{"formula": "Cd₂Zn₄S₂TeSe₃", "sg": "C2", "xc": "PBEsol", "formation energy from the elements [eV per atom]": -0.61}
{"formula": "ordered ZnS₀.₅Te₀.₅", "sg": "P3m1", "xc": "PBEsol0+SOC", "theoretical direct gap Eg,dir [eV]": 1.488}
{"formula": "CsHO", "sg": "Cmc2₁", "case": "-1.5% isotropic strain within the (001) plane", "xc": "LDA", "volume [Å³/atom]": 16.1}
{"formula": "CdSnBiSb", "sg": "Cm", "xc": "r2SCAN", "volume [Å³/atom]": 36.9}